When Li3SbS4 (space group P-43m) is calculated with DFT-PBE, the magnetization M is 0.0 Bohr magnetons per atom.

When BaRh5Sb3 (space group Cmcm) is calculated with DFT-r2SCAN, the magnetization M is 0.0 Bohr magnetons per atom.

We ran DFT-r2SCAN on K2MgSi2O6 (space group I-42m) and found that its magnetization M is 0.0 Bohr magnetons per atom.

We ran DFT-r2SCAN on YMgPt (space group P6̄2m) and found that its magnetization M is 0.0 Bohr magnetons per atom.

We ran r2SCAN+U on tungsten dioxide (space group P4₂/mnm) and found that its magnetization M is 0.7 Bohr magnetons per atom.

When LiTi₂O₄ (space group Imma) is calculated with r2SCAN+U, the magnetization M is 0.0 Bohr magnetons per atom.

When FrCsPdBr₄ (space group Pmmm) is calculated with r2SCAN+rVV10, the magnetization M is 0.0 Bohr magnetons per atom.

When NH₄WCl₄ (space group C2) is calculated with r2SCAN+rVV10, the magnetization M is 0.2 Bohr magnetons per atom.

We ran DFT-r2SCAN on Sr₂Ta₂Mo₂O₁₃ (space group Fmm2) and found that its magnetization M is 0.0 Bohr magnetons per atom.

When Eu₂ZnO₂Cl₄ (space group P4̄m2) is calculated with DFT-r2SCAN (remark: the magnetic order is undecided), the magnetization M is 1.3 Bohr magnetons per atom.

We ran r2SCAN+rVV10 on tellurium dioxide (space group Fdd2) and found that its magnetization M is 0.0 Bohr magnetons per atom.

We ran DFT-r2SCAN on VRe₂Mn (space group Fm3̄m) and found that its magnetization M is 0.6 Bohr magnetons per atom.